DFT results

* the reaction NHN* → NH* + N* on Mo(111): rev-vdW-DF2 N-N distance in the transition state (breaking bond) 1.70 Å, magnitude of the transition state's imaginary frequency (rigid slab) 495 cm-1, net Bader charge on the adsorbate in the transition state -1.58 e, zero-point correction to the forward barrier -0.05 eV
* cleavage of adsorbed N2H4 into 2 surface-bound NH2 fragments on the (0001) surface of ruthenium already carrying 1.9 acetylacetonate groups per square nanometer, 1.59 nm² cell, acac: acetylacetonate: rev-vdW-DF2 N-N distance in the transition state (breaking bond) 2.08 Å, magnitude of the transition state's imaginary frequency (rigid slab) 259 cm-1, net Bader charge on the adsorbate in the transition state -0.07 e, zero-point correction to the forward barrier -0.14 eV